{"compound": "Sc2GeTe4", "space_group": "P-1", "system": "(001) surface, 19.2 Å film", "method": "r2SCAN+SOC", "electron affinity χ [eV]": 4.67}
{"compound": "InI2", "system": "film with its surfaces parallel to the (001) planes, approximately 11 Å thick, with Cl on the outermost I sites", "method": "DFT (r2SCAN)", "electron affinity χ [eV]": 3.97}
{"compound": "monoclinic SnSe5", "space_group": "C2/m, monoclinic", "system": "2D slab, 1-layer-thick film", "method": "rVV10", "electron affinity χ [eV]": 5.41}
{"compound": "Si2Se", "system": "neutral Si-on-Se antisite in a sheet, 24-atom cell", "method": "DFT (LDA)", "electron affinity χ [eV]": 4.64}
{"compound": "PdTl2Br2Cl4", "space_group": "I4/mmm", "system": "(101) surface, 11.3 Å film", "method": "DFT-PBEsol", "electron affinity χ [eV]": 5.87}
{"compound": "Sr2ZnWO6", "space_group": "I4/m", "system": "(100) surface, 5.5 Å film", "method": "DFT (LDA)", "electron affinity χ [eV]": 1.85}
{"compound": "monoclinic IrSiTe", "space_group": "P21/c, monoclinic", "system": "(100)-oriented surface, 11.5 Å thick", "method": "HSEsol", "electron affinity χ [eV]": 4.75}
{"compound": "GaAl4As5", "space_group": "I-4m2", "system": "(100) surface, 6.0 Å film", "method": "r2SCAN+D4", "electron affinity χ [eV]": 4.93}
{"compound": "orthorhombic RbVO3", "space_group": "Pbcm, orthorhombic", "system": "(010)-oriented surface, 5.7 Å thick", "method": "mBEEF", "electron affinity χ [eV]": 3.29}
{"compound": "monoclinic In7GaSe5S3", "space_group": "Pm, monoclinic", "system": "2D slab, 1-layer-thick film", "method": "BEEF-vdW", "remark": "doubtful", "electron affinity χ [eV]": 4.56}
{"compound": "monoclinic Fe2P2O7", "space_group": "C2/m, monoclinic", "system": "(010)-oriented surface, 11.9 Å thick", "method": "r2SCAN+rVV10", "remark": "doubtful: the cells may differ in a second way, such as a distortion that only some of them made, so their differences needn't come from the stated change", "electron affinity χ [eV]": 3.43}
{"compound": "Mn2CuAs2O8", "space_group": "P-1", "system": "(001) surface, 6.2 Å film", "method": "DFT (r2SCAN)", "electron affinity χ [eV]": 5.82}
{"compound": "Cs2Hg3Ge2S8", "space_group": "P-1", "system": "(110) surface, 8.0 Å film", "method": "HSEsol", "electron affinity χ [eV]": 3.37}
{"compound": "trigonal Al4AsSb3", "space_group": "P3m1, trigonal", "system": "(11-20)-oriented surface, 8.5 Å thick", "method": "DFT (LDA)", "electron affinity χ [eV]": 3.84}
{"compound": "orthorhombic CaPbO3", "space_group": "Pnma, orthorhombic", "system": "(001)-oriented surface, 8.5 Å thick", "method": "DFT (r2SCAN)", "electron affinity χ [eV]": 5.29}
{"compound": "BaInTaO5", "system": "film with its surfaces parallel to the (110) planes, thickness ≈ 11 Å, indices referred to the ordered cell, Pb substituted for the outermost Ba", "method": "DFT-PBEsol", "electron affinity χ [eV]": 3.63}